Simulation summary

Within PBEsol, P diffusion in bulk fcc Cu (remark: the same calculation in r2SCAN missed its lab check) is found to have an E(substitutional P) − E(most stable P state there) of 0.00 eV, an E(P_Cu + V_Cu pair) − E(most stable P state there) of 1.01 eV and a ΔE_int for P (interstitial or interstitialcy, relative to the most stable P state there) of 2.41 eV.